Compound	Symmetry	Case	Functional	Remark	Result
In$_2$O$_3$ in the amorphous phase	-	In atom (bonded to 6 O; 3.85 Å from the defect) at an O vacancy holding one H (charge +1; as H on metal; the missing O was bonded to 4 In; nearest metals In at 1.9 Å, In at 2.2 Å, In at 2.2 Å, In at 2.7 Å and In at 3.4 Å)	r²SCAN	not checked against measurements; a learned potential made the glass; without the cell's charged background, about 0.2 eV higher per unit of positive charge; with the core hole its sign may differ	initial-state In 1s binding-energy shift (relative to its element's mean in the defect-free film) -0.15 eV; initial-state In 1s binding-energy shift (relative to the same atom without the defect) -0.28 eV
ordered In$_{0.5}$Al$_{0.5}$P	#115	Mo at an interstitial site	HSE06	-	distance from the Mo atom to its nearest neighbour, P (charge +3) 2.64 Å; distance from the Mo atom to its nearest neighbour, Al (charge +2) 2.61 Å; distance from the Mo atom to its nearest neighbour, Al (charge +1) 2.56 Å; distance from the Mo atom to its nearest neighbour, Al (charge 0) 2.54 Å
an SnS-type monolayer of PbGeSSe (Ge and Se above, Pb and S below)	-	relaxed from a polar start	r²SCAN	not checked against measurements	lattice constant along the armchair axis 4.391 Å; lattice constant along the zigzag axis 4.034 Å; thickness between its outer atomic planes 2.72 Å; polar displacement of the metals along the armchair axis 0.383 Å; in-plane 2D polarization 314 pC/m; electrostatic potential step (vacuum above minus below) -1.259 V
nonpolar orthorhombic Hf$_{0.5}$Zr$_{0.5}$O$_2$ (011) surface, space group Pbcn	-	Δμ$_w$ = -1.0 eV relative to an isolated H2O molecule at 0 K, most stable of the terminations sampled	r²SCAN+rVV10	not checked against measurements	water coverage 7.9 H2O per nm²
Pt	#225	solute element Co at the (111)-oriented free surface, Co substituting for a surface-layer Pt atom at the foot of the close-packed B-type step (triangular microfacet) on unreconstructed vicinal (332), terrace width 12.8 Å, one Co per 8.3 Å of step	LDA on rescaled PBEsol geometries	-	magnetic moment of Co 2.0 μB
otherwise bare GaN(10$\bar{1}$0)	-	reaction GaCl3(g) + NH2* → NH(GaCl2)* + HCl(g) (exchange with a surface group; the two bonds swap partners) at a surface Ga atom, with an H-terminated N neighbour, 1.32 nm² supercell	RPBE//r²SCAN+rVV10	not checked against measurements	adsorption energy before reaction (negative if bound) -1.63 eV
alpha-Al2O3	R-3c	Ga on Al's site next to interstitial O, charge -1, spin 1/2, about C1 symmetry, nucleus: Al with 6 O at 1.84 to 2.04 Å, 2.73 Å from the atom with the most spin	DD-PBE0 on HSE06 geometries	this charge is never the stable one; the isotropic part lacks core polarization	isotropic ²⁷Al hyperfine coupling a -12.0 MHz; axial ²⁷Al hyperfine coupling b (A∥ = a + 2b) 0.70 MHz
interstitial H near the interface of Si2N2O on Si(001)	-	0.4 Å into the amorphous Si2N2O from interface 2, bonded to 1 N at charge +1, bonded to 1 N at charge -1	HSE06	one site in one model; the H stays a proton, with its electrons on the stack's own atoms	net spin moment (charge state -1) 0.00 μB; length of the H atom's shortest bond, to N (charge state -1) 1.009 Å; intrinsic atomic orbital (IAO) charge of the H atom (charge state -1) 0.32 e
zinc blende GaAs	-	Mn at an interstitial site, net charge: +2, number of unpaired electrons: 5	HSE06 (partly with r²SCAN force constants) + T-matrix	not checked against measurements; the defect's scattering is probably a little low; a charged defect's resonance can depend on the cell's size; leaves out scattering by the defect's spin or reorientation	lowest resonant phonon-scattering frequency (sharp or broad, from the scattering phase shifts) 3.6 THz
amorphous Ga-Zn oxide (Ga:Zn = 1:1)	-	O atom (bonded to 2 Ga and 1 Zn; 2.96 Å from the defect) at an O vacancy holding one H (charge -1; as H on metal; the missing O was bonded to 1 Ga and 2 Zn; nearest metals Ga at 1.7 Å, Zn at 2.0 Å, Zn at 2.3 Å, Zn at 2.8 Å and Ga at 3.6 Å)	r²SCAN	not checked against measurements; a learned potential made the glass; it may ionize in a larger cell; metals trap two of the electrons; without the cell's charged background, about 0.2 eV higher per unit of positive charge; with the core hole its sign may differ	initial-state O 1s binding-energy shift (relative to its element's mean in the defect-free film) 0.03 eV; initial-state O 1s binding-energy shift (relative to the same atom without the defect) 0.08 eV
amorphous In-Zn mixed oxide with a molar In-to-Zn ratio of 1:2	-	In atom (bonded to 6 O; 2.87 Å from the defect) at interstitial H (charge +1; as a hydroxyl; nearest metals Zn at 2.3 Å, In at 2.7 Å, Zn at 2.8 Å, In at 2.9 Å and Zn at 3.0 Å)	r²SCAN	such values missed their lab check, which had only other elements; a learned potential made the glass; includes a lasting rearrangement of the glass	quadrupole coupling C_Q of ¹¹⁵In 164 MHz; field-gradient asymmetry η 0.14
product complex of the gas-phase ligand exchange SiH2I2 + Al(N(CH3)2)3 → SiHI2N(CH3)2 + AlH(N(CH3)2)2	-	spin multiplicity 1	r²SCAN-D4//ωB97X-D3(BJ)	not checked against measurements	enthalpy at 298 K relative to the separated reactants -74.8 kJ/mol
bare TiSi$_2$ (001) substrate (C54 phase)	-	surface Si atom (bonded to 4 Ti and 2 Si, and to Si of the adsorbate; level with the adsorbate-free surface's top heavy atom; one of 2 alike) beside intact adsorbed SiCl2, coverage = 0.64/nm2	r²SCAN on r²SCAN+rVV10 geometries	the thin slab distorts; the surface is metastable, as it has a lower form; at best metastable, as a reacted form is lower	Bader charge of Si (ground state) -0.29 e; Bader charge of Si (with the core hole, counting its charge) -1.33 e
ordered Mg$_{0.5}$Zn$_{0.5}$O	#26	substitutional Ce impurity at the Mg site, ordered alloy	r²SCAN with HSE06 band edges	less sure for a partly filled d or f shell; an unsure finite-size correction; the host's gap may be too narrow; not checked against measurements	transition level above valence band (+2/+1) 2.10 eV; transition level below conduction band (+2/+1) 1.77 eV
substrate-free HfO$_2$ film 6 cation layers thick, cut parallel to the (010) plane of the non-polar Pbcn crystal	-	hkl in the 4.9 × 5.7 × 5.2 Å cell setting, 2 H$_2$O/25 Å² adsorbed on each face	HSE06 on r²SCAN+rVV10 geometries	not checked against measurements; it may have no barrier to the lower form; sensitive to the arrangement of H; only metastable; the k-mesh can miss a band edge	electron affinity (from the bulk band edge, face with the higher vacuum level) 1.02 eV; electron affinity (from the bulk band edge, face with the lower vacuum level) 0.99 eV
Si on Ge's site in free-standing monolayer GeS (puckered)	-	-	r²SCAN+rVV10 with spin–orbit coupling	one charge is never the lowest in HSE06 (negative U); such values missed their lab check	transition level above valence band (0/-1) 2.25 eV; transition level below conduction band (0/-1) -0.29 eV; transition level relative to the vacuum level (0/-1) -3.09 eV